Simulation summary

According to r2SCAN with HSE06 band edges, Pr substituting for Pb in Pb₃GeO₅ in No. 4 (2a site (0.01, 0.73, 0.5), most favorable growth conditions for the defect) (remark: further charges may be stable) has an E_form (EF at midgap) of 0.25 eV.
At the r2SCAN with HSE06 band edges level, Sb_{Ge} in Sn₇GeO₁₆ in Immm, #71 (at the chemical potential limit most favorable to the defect) (remark: further charges may be stable; Its formation energy is below zero at every Fermi level, so either the crystal takes up this defect in bulk, or a competing phase that would limit it isn't listed) shows an E_form (EF at midgap) of -1.70 eV.
According to r2SCAN with HSE06 band edges, Nb on Zr's site in ZrSi2O6 in C2/c (in the growth that favours it most) has an E_form (EF at midgap) of -0.46 eV.
According to r2SCAN with HSE06 band edges, Gaᵢ in defect chalcopyrite ZnGa₂Se₄ (at the chemical potential limit most favorable to the defect) (remark: further charges may be stable) has an E_form (EF at midgap) of 1.43 eV.
According to r2SCAN with HSE06 band edges, a vanadium atom occupying a Ti lattice site in TiSn₂O₄ in P4₂/mbc, #135 (at the chemical potential limit most favorable to the defect) has an E_form (EF at midgap) of 0.12 eV.
At the r2SCAN with HSE06 band edges level, Y_{Ba} in BaMo₃O₁₀ in P2₁/c, #14 (at the chemical potential limit most favorable to the defect) (remark: further charges may be stable) shows an E_form (EF at midgap) of 0.51 eV.
At the r2SCAN with HSE06 band edges level, interstitial O in LaY7O12 in C2/c (in the growth that favours it most) shows an E_form (EF at midgap) of -0.04 eV.
At the r2SCAN with HSE06 band edges level, Mg_{In} in Sc₄In₂O₉ in P3̄c1, #165 (at the chemical potential limit most favorable to the defect) (remark: further charges may be stable) shows an E_form (EF at midgap) of 0.05 eV.
According to r2SCAN with HSE06 band edges, interstitial Ca in CaY2O4 in Cmcm (in the growth that favours it most) (remark: further charges may be stable) has an E_form (EF at midgap) of 0.67 eV.
At the r2SCAN with HSE06 band edges level, Pb_{Bi} in tetragonal scheelite BiVO₄ in I4₁/a, #88 (at the chemical potential limit most favorable to the defect) shows an E_form (EF at midgap) of 0.29 eV.
At the r2SCAN+rVV10 with HSE06 band edges level, Cl_{F} in C₁₃H₈AgF₃N₂O₃S₂ in P1̄, #2 (Wyckoff 2i, x = 0.33, y = 0.92, z = 0.91, at equilibrium with the decomposition phases) shows an E_form (EF at midgap) of 0.58 eV.
At the r2SCAN with HSE06 band edges level, Cl_{O} in Ba₂BiO₄ in P1, #1 (1a site, fractional coordinates 0.63, 0.63, 0.18, growth limit where the defect forms most readily) shows an E_form (EF at midgap) of 1.52 eV.